{"compound": "RuO2(101) (P42/mnm)/La2O3(0001) (P-3m1) contact", "method": "r2SCAN+rVV10 with HSE06 band edges", "remark": "this method failed a lab check: a barrier's change between two metals on one substrate", "n-type barrier height [eV]": 3.02, "p-type barrier height [eV]": 2.26}
{"compound": "Im-3m Nb(110) on Cmce LaOS(110)", "method": "r2SCAN+rVV10 with HSE06 band edges", "remark": "this method failed a lab check: a barrier's change between two metals on one substrate", "n-type barrier height [eV]": 1.06, "p-type barrier height [eV]": 1.46}